Calculations on SnSe2(0001) on top of TaVO5(100) with r2SCAN+rVV10 yield a separation work of 0.130 J/m2, a minimum distance across the interface d_min of 2.98 Å and an interface dipole of -0.0456 eV. With r2SCAN+rVV10, we obtain for PrOCl(001) on top of CuInSe2(110) a separation work of 0.317 J/m2, a minimum distance across the interface d_min of 2.81 Å and an interface dipole of -0.155 eV. With r2SCAN+rVV10, we obtain for Rb2HgO2(001) on top of Ge(100) a separation work of 0.940 J/m2, a minimum distance across the interface d_min of 1.71 Å and an interface dipole of -1.76 eV. With r2SCAN+rVV10, we obtain for Pnma NaMgF3(101) on Fm-3m RbBr(100) a separation work of 0.331 J/m2, a minimum distance across the interface d_min of 2.81 Å and an interface dipole of 0.190 eV. Calculations on Pm-3m VTc(100) on Pnma LaAsTe(101) with r2SCAN+rVV10 (remark: this method failed a lab check: work of separation) yield a separation work of 2.44 J/m2. Calculations on Fm-3m Ir2P(100) on R-3m CaGa2As2(10-14) with r2SCAN+rVV10 (remark: this method failed a lab check: work of separation) yield a separation work of 2.88 J/m2. With r2SCAN+rVV10, we obtain for NdZn(110) on top of Cu(110), lattice match 2 a separation work of 2.96 J/m2, a minimum distance across the interface d_min of 2.50 Å and a contact potential of -1.06 eV. With r2SCAN+rVV10, we obtain for Gd3NbO7(010) on top of monoclinic BiVO4(010) a separation work of 1.31 J/m2, a minimum distance across the interface d_min of 2.06 Å and an interface dipole of -0.149 eV.